Computed values

With r2SCAN+rVV10, we obtain for the reaction 1/2 S2(g) → S(surface) on clean Cu(110) surface after uptake of 16.7 S atoms/nm² (0.72 nm² supercell) (remark: this method missed its lab check; a rebuilt layer, which a real surface needn't reach) a mean reaction energy between zero coverage and this coverage of -1.74 eV and an average reaction energy from 11.2 per nm² to this coverage of -1.29 eV.
With r2SCAN+rVV10 on rescaled rev-vdW-DF2 geometries, we obtain for Ti-substituted NbSi2(10-12) (Si-terminated, one Si → Ti, site depth 0.4 Å) (remark: the same calculation in rev-vdW-DF2 missed its lab check on pure metals) an E_f(Ti_Si) with respect to solid Ti and Si of 1.00 eV and a segregation energy ΔE_seg referenced to a like site 4.1 Å beneath the surface (negative values favour this site) of 0.04 eV.
Calculations on self-trapped holes (a peroxide at charge +2) in amorphous In-Ga oxide (In:Ga = 3:1) (on atoms within a few Å of an O site at the top of the valence band, originally bonded to In at 2.05 Å, In at 2.14 Å, In at 2.19 Å, Fermi level at the conduction band minimum, against the perfect film) with HSE06 hybrid DFT (remark: a learned potential made the glass; not checked against measurements, and a related check on crystals missed; a single hole may be bound too weakly; one site in one model; a lower form of another sort isn't counted) yield an E_f (q = +1) of 1.95 eV.
Calculations on Ca_Ge in Ge (charge state -2, off-site Ca (interstitial–vacancy-like), free-carrier scattering neglected, defect concentration 1×10²⁰ cm⁻³) with PBEsol (partly with r2SCAN force constants) + T-matrix and Boltzmann transport (remark: the same calculation in r2SCAN missed its lab check on dopants that give free carriers; from a small supercell, whose images affect the defect strongly; the host's gap nearly or wholly closes in this functional; rough, as an atom is too loosely held to be harmonic; sensitive to a small gap between the defect's levels) yield a phonon thermal conductivity k_ph at 300 K for a Casimir length of 20 nm of 4.54 W m-1 K-1, a phonon thermal conductivity k_ph at 300 K for a Casimir length of 100 nm of 6.99 W m-1 K-1 and a phonon thermal conductivity k_ph at 300 K for a Casimir length of 1000 nm of 9.92 W m-1 K-1.